Simulation summary

We ran r2SCAN meta-GGA on dissolved Sn in ruthenium aluminide (Pm3̄m) (rich limits set by the pure elements or spontaneous vacancies, ignoring other compounds) (remark: this method missed its lab check; may not be converged with the cell's size; this route is in doubt) and found that its equilibrium activation energy for diffusion by the Ru vacancy mechanism, relative to its most stable site (Ru-rich limit) is 5.18 eV and its equilibrium activation energy for diffusion by the Ru vacancy mechanism, relative to its most stable site (Al-rich limit) is 2.54 eV.